DFT results

MgNiSi3 (magnesium nickel silicide) in C2/m, Fe dopant on a Ni site, 1/10 substitution by PBEsol => lattice constant a 3.741 angstrom, cell parameter along the b axis 21.29 angstrom, c lattice constant 3.811 angstrom, doped-site bond distance d_avg, averaged over the 5 nearest neighbours 2.220 angstrom, relative change in volume per atom 0.031 %
Hg3S2Se(010) in Cmc21, t_film = 3.6 Å by r²SCAN => surface energy per unit area 0.17 J/m²
Pt-Pb compound Pt3Pb7 in Im-3m by r²SCAN => mean atomic volume 25.5 Å³/atom
hexagonal close-packed barium(10-10), t_film = 3.8 Å by optB88-vdW => near-Fermi-level density of states (DOS, window half-width ≈ 0.2 eV) 2.123 states/eV per atom
yttrium fluoroselenide(100) in P4/nmm, t_film = 11.5 Å by r²SCAN => electron affinity χ 3.55 eV
TaW2SnS8, neutral S vacancy (next to 2 Sn and 1 W) in a sheet, 36-atom cell, from the pure elements by HSE06 (remark: doubtful: it includes the strain energy of another functional's geometry) => defect formation energy 0.44 eV
Sr2In3GaO8 in R-3m by PBEsol => electron effective mass m* 0.28 m0
TiSiGe in Pm by rSCAN => theoretical energy gap 0.00 eV